{"compound": "(11-20) V₂CS surface", "space_group": "R-3m, No. 166", "system": "4.6 Å film", "method": "HSE06", "calculated Eg [eV]": 0.00}
{"compound": "(10-10) Mo₂C surface", "space_group": "P-31m, No. 162", "system": "13.5 Å film", "method": "HSE06", "calculated Eg [eV]": 0.00, "measured": "bulk MoC0.5 (alloy, β, hexagonal, P63/mmc): band gap = 0 eV (a metal, no gap)"}
{"compound": "Cs2Cd2SnTe4", "space_group": "C2/m", "system": "(010) surface, 7.0 Å film", "method": "HSE06", "calculated Eg [eV]": 1.38}
{"compound": "Re₃Fe₃AlGa", "space_group": "Fmmm, No. 69", "method": "optPBE-vdW", "calculated Eg [eV]": 0.00}
{"compound": "(100) Mn₃Ga₂Al₂ surface", "space_group": "C2/m, No. 12", "system": "8.1 Å film", "method": "HISS", "calculated Eg [eV]": 0.00}
{"compound": "Bi₃SbS₂Se₄", "space_group": "Pm, No. 6", "method": "HSE06+D3(BJ)", "calculated Eg [eV]": 0.44}
{"compound": "Ti₆CN₃", "space_group": "P2₁/m, No. 11", "method": "HSE06", "calculated Eg [eV]": 0.00}
{"compound": "Tm", "system": "(001)-oriented slab, about 8 Å thick, with La for the outermost Tm", "method": "PBEsol+U", "calculated Eg [eV]": 0.00}
{"compound": "(101) ordered Rb₂S₀.₅Se₀.₅ surface", "space_group": "P4/mmm, No. 123", "system": "18.0 Å film", "method": "PBEsol", "calculated Eg [eV]": 1.84}
{"compound": "BaMg6Ag2Au2", "space_group": "Amm2", "method": "PBEsol", "calculated Eg [eV]": 0.00}
{"compound": "TiAg", "system": "(101)-oriented slab, about 14 Å thick, with Cu for the outermost Ag", "method": "HSEsol", "calculated Eg [eV]": 0.00}
{"compound": "La₆CuAuAl₆Si₄", "space_group": "P-62m, No. 189", "method": "HSE06", "calculated Eg [eV]": 0.00}
{"compound": "IrPtCo₆Si₄", "space_group": "Pm, No. 6", "method": "HSE06", "calculated Eg [eV]": 0.00}
{"compound": "Ta₃W₂Mo₃", "space_group": "Immm, No. 71", "method": "HSEsol", "calculated Eg [eV]": 0.00}
{"compound": "TlNbOBr4", "space_group": "C2", "method": "optB88-vdW", "calculated Eg [eV]": 1.05}
{"compound": "(100) PoGa₂Se₄ surface", "space_group": "I4/m, No. 87", "system": "11.3 Å film", "method": "PBEsol", "calculated Eg [eV]": 0.84}
{"compound": "U2N3", "space_group": "P-3m1", "method": "r²SCAN", "calculated Eg [eV]": 0.00}
{"compound": "TiSTe", "space_group": "R-3m, No. 166", "system": "nanosheet, 3 layers", "method": "r²SCAN+rVV10", "calculated Eg [eV]": 0.00}
{"compound": "IrNi₃CuAl₅", "space_group": "P4mm, No. 99", "method": "HSE06", "calculated Eg [eV]": 0.00}
{"compound": "Ta₅W₆Mo", "space_group": "Immm, No. 71", "method": "HSEsol", "calculated Eg [eV]": 0.00}
{"compound": "(100) Ga₂AlN₂P surface", "space_group": "Imm2, No. 44", "system": "8.5 Å film", "method": "PBEsol", "calculated Eg [eV]": 1.57}
{"compound": "Ag₂GaAl₆", "space_group": "C2/m, No. 12", "method": "HSE06", "calculated Eg [eV]": 0.00}
{"compound": "Ag2ZnAsSe2S2", "space_group": "C2", "method": "r²SCAN", "calculated Eg [eV]": 0.00}
{"compound": "(110) YSO surface", "space_group": "Cmce, No. 64", "system": "7.7 Å film", "method": "r²SCAN", "calculated Eg [eV]": 2.35}